Computed values

The reaction O-H* + Ru(EtCp)2 → O-Ru(EtCp)* + EtCpH (Ru(EtCp)2 = bis(ethylcyclopentadienyl)ruthenium) at a full inhibitor layer of 3-hexyne (bound by hexyne + H* → C6H11*; 3.1 per nm²), less one molecule per cell, on TiN(111) ending in a complete oxygen layer at the would-be nitrogen sites, with every third O atom bonded to H (1.62 nm² cell, gas at 10 Pa) was studied in transition-state theory on rev-vdW-DF2//r2SCAN+rVV10 (remark: not checked against measurements; a higher saddle may lie on the way; no saddle was found; the products lie above the transition state; with estimated vibrations), where its log10 of the reaction probability per collision (250 °C) equals -21.9.
The reaction O-H* + MoCl5 → O-MoCl4* + HCl on α-cristobalite SiO2(101) surface with a single-silanol density of 4.9 nm⁻² (1.63 nm² cell, gas at 10 Pa) was studied in transition-state theory on HSE06-D3(BJ)//r2SCAN+rVV10 (remark: r2SCAN+rVV10 missed its lab check on sticking probabilities; a lower path may exist; a proton moves first, over the path's highest saddle), where its log10 of the reaction probability per collision (250 °C) equals -1.5.
Within transition-state theory on r2SCAN+rVV10, the reaction MoO2Cl2 → MoO2Cl* + Cl* at a full inhibitor layer of aniline (bound by aniline → C6H6N* + ½ H2; 4.0 per nm²), less one molecule per cell, on Ru(0001), with a quarter layer of O in hcp hollows (2×2) (1.76 nm² cell, gas at 10 Pa) (remark: not checked against measurements; an upper limit; with estimated vibrations) is found to have a log10 of the reaction probability per collision (400 °C) of 0.0.
The reaction MoCl5 → MoCl5* (between the inhibitors) at a full inhibitor layer of FC6H4NH2 (bound by FC6H4NH2 → C6H5NF* + ½ H2; 2.7 per nm²) on bare W(110) (1.48 nm² cell, gas at 10 Pa) was studied in transition-state theory on rev-vdW-DF2//r2SCAN+rVV10 (remark: not checked against measurements; each molecule is taken to wait as the bound ion; from a constrained structure, not a true saddle; the inhibitors move aside, over an unknown barrier; the top may be a constrained point on the way into the layer; with estimated vibrations), where its log10 of the reaction probability per collision (400 °C) equals -8.9.